Simulation summary

HfZrC in F-43m
functional: phonons alone in r2SCAN, at 300 K
mean free path of electrons at 300 K in r2SCAN: 11.8 nm

Pr2O2(CN2) in P-3m1
functional: DFT-r2SCAN
density: 5.19 g/cm³
energy above competing phases: -66 meV/atom